formula, symmetry, system, functional, result
AlN2Sc, P-4m2, ε_biax = -0.8% in the (001) plane, DFT (PBEsol), lowest zone-center optical phonon frequency (negative if imaginary) 264.3 cm⁻¹
Ca3CdTl2, P-3m1, -, optB88-vdW, V/N 28.9 Å3/atom